First-principles data

Task: estimate the r2SCAN, from the Fermi surface result for orthorhombic ThMn₃Al₂ in #65.
Answer: mean free-carrier plasma frequency ω_pl 3.57 eV

Q: What does PBEsol, quasi-harmonic to first order give for orthorhombic PrOsIrB₂ in #43?
A: The PBEsol coefficient of linear thermal expansion (CLTE) at room temperature, averaged over the three axes is 5.2 ×10⁻⁶ K⁻¹, the DFT-PBEsol average linear TEC in the range 300–1000 K is 6.0 ×10⁻⁶ K⁻¹ and the average Grüneisen parameter at room temperature (PBEsol) is 1.39.

Q: What does r2SCAN+rVV10, for the best-conducting or the mean polarisation give for tetragonal Nb₅Se₄ in #87?
A: The first plasmon energy E_p (best-conducting or mean polarisation) is 22.02 eV.

Q: What does r2SCAN+rVV10 give for trigonal K₂Sn₂Si₂O₇ in #164?
A: The ρ is 4.03 g/cm³, the E_hull (compound itself excluded from the hull) is -51 meV/atom and the cohesion energy is 5.40 eV atom⁻¹.